Formula & Space group & Case & Theory & Remark & Surface energy [J m-2] \\
\hline
BaBeSi(11-24) surface & P63/mmc & - & r2SCAN+rVV10 & - & 0.86 \\
Ir3O14Pb4Ti(10-14) surface & R-3m & - & DFT (r2SCAN) & - & 1.14 \\
chalcopyrite magnesium silicon arsenide(116) surface & - & - & r2SCAN+rVV10 & - & 0.97 \\
distrontium silicate (Sr2SiO4) & Pnma & (010) surface plane & DFT (r2SCAN) & may be polar & 1.66 \\
AsGa2Ge9Ta6(110) surface & C2 & - & DFT (r2SCAN) & - & 1.56 \\
RuPtSn2 & P-3m1 & (10-11) surface & DFT (r2SCAN) & - & 1.06 \\
Pd2Zr(001) surface & I4/mmm & - & DFT (r2SCAN) & - & 1.71 \\
N2NaRe(0001) surface & P63/mmc & - & r2SCAN+rVV10 & - & 1.43 \\
neodymium aluminum oxide (NdAlO3) & I4/mcm & (211) surface plane & DFT (r2SCAN) & - & 1.75 \\
AgBa4F4LiNa2Te4(104) surface & P-4m2 & - & r2SCAN+rVV10 & - & 0.49 \\
AuMnSn(210) surface & F-43m & - & DFT (r2SCAN) & - & 1.11 \\
Al3LaNi2(11-20) surface & P6/mmm & spin-paired calculation & DFT (r2SCAN) & - & 1.51 \\